Computed values

At the DFT-LDA level, a (100) film of TaWMo (about 8 Å thick (on the ordered crystal's own axes), with Ti for the outermost Mo) shows a DOS within ~0.2 eV of E_F of 1.040 states/eV per atom.
At the r²SCAN level, the (010) face of TiMo in #65 (7.0 Å thick) shows a DOS within ~0.2 eV of E_F of 1.146 states/eV per atom.